Calculated properties

Q: What does r²SCAN give for the (101) face of Sr5Ge3 in I4/mcm, No. 140 (terminated by Sr over Ge, Sr, Ge, Sr and Ge)?
A: The E_vac − EF is 2.97 eV.

Q: What does r²SCAN give for the (100) surface of L10 CoPt in P4/mmm (ending in Pt over Co)?
A: The E_vac − EF is 4.64 eV.

Q: What does r²SCAN give for the (100) face of B2 TiFe (terminated by a half-occupied layer of Fe over Ti)?
A: The E_vac − EF is 3.82 eV.

Q: What does r²SCAN give for the (111) surface of CaMgNi4 in F-43m (ending in half a plane of Ni over Mg)?
A: The E_vac − EF is 3.46 eV.

Q: What does r²SCAN give for the (110) face of ZrNiGa2 in I4mm, No. 107 (terminated by a half-occupied layer of Ni2Ga4 over Zr)?
A: The E_vac − EF is 4.57 eV.

Task: estimate the r²SCAN result for the (110) face of cubic Laves phase YCo2 in Fd-3m, No. 227 (terminated by Co over YCo).
Answer: E_vac − EF 3.99 eV

Q: What does r²SCAN give for the (131) face of MgZr3PdPt2In2 in Amm2, No. 38 (terminated by Pd0.5In (out of PdIn) over Zr)?
A: The E_vac − EF is 4.21 eV.

Task: estimate the r²SCAN result for the (10-10) surface of Fe2Ga3 in P-3m1 (ending in FeGa over FeGa).
Answer: E_vac − EF 4.14 eV

Q: What does r²SCAN give for the (11-20) face of ScIr3B4 in P63/m, No. 176 (terminated by B over Ir)?
A: The E_vac − EF is 4.92 eV.

Task: estimate the r²SCAN result for the (100) face of Mn2FeGe in F-43m, No. 216 (terminated by MnFe over MnGe).
Answer: E_vac − EF 3.91 eV

Task: estimate the r²SCAN result for the (103) face of ScRh2Si2 in I4/mmm, No. 139 (terminated by Rh over Si).
Answer: E_vac − EF 4.50 eV

Task: estimate the r²SCAN+rVV10 result for the (101) surface of YZrSb in I4/mmm (ending in half a plane of Y over Zr).
Answer: E_vac − EF 3.29 eV

Task: estimate the r²SCAN result for the (10-1) face of Sc3SbSe2 in C2/c, No. 15 (terminated by Sc3SbSe2 over Sc3SbSe2).
Answer: E_vac − EF 3.39 eV

Task: estimate the r²SCAN result for the (0001) face of YNiIn in P-62m, No. 189 (terminated by Ni2In3 over Y3Ni).
Answer: E_vac − EF 4.06 eV

Q: What does r²SCAN give for the (001) face of GdAg2Si2 in I4/mmm, No. 139 (terminated by 2 Ag over Si)?
A: The E_vac − EF is 4.25 eV.

Task: estimate the r²SCAN+rVV10 result for the (100) face of HgIn4Te3 in Pmn21, No. 31 (terminated by In over 2 Te).
Answer: E_vac − EF 4.68 eV

Q: What does r²SCAN give for the (301) face of Ni8Ir in I4/mmm, No. 139 (terminated by Ni8Ir over Ni8Ir)?
A: The E_vac − EF is 5.00 eV.

Q: What does r²SCAN give for the (001) face of MgZrZnIn in Pmmm, No. 47 (terminated by MgZn over ZrIn)?
A: The E_vac − EF is 3.27 eV.

Q: What does r²SCAN give for the (010) face of Ti3SiN in Cmcm, No. 63 (terminated by Si over 2 Ti)?
A: The E_vac − EF is 4.80 eV.

Q: What does r²SCAN give for the (10-11) face of 4H-BaRhO3 (terminated by RhO2 over BaO3)?
A: The E_vac − EF is 4.81 eV.

Q: What does r²SCAN give for the (001) surface of Sc2Rh4InAl in P4/mmm (ending in half a plane of ScIn over 2 Rh)?
A: The E_vac − EF is 3.55 eV.

Task: estimate the r²SCAN result for the (001) face of ThNi2B2C in I4/mmm, No. 139 (terminated by ThC over B).
Answer: E_vac − EF 2.95 eV

Q: What does r²SCAN give for the (001) surface of Ag2AlF6 in P21/c (ending in Ag over F)?
A: The E_vac − EF is 6.60 eV.

Task: estimate the r²SCAN result for the (110) surface of ScTiFe4 in F-43m (ending in half a plane of Fe over ScTiFe2).
Answer: E_vac − EF 3.72 eV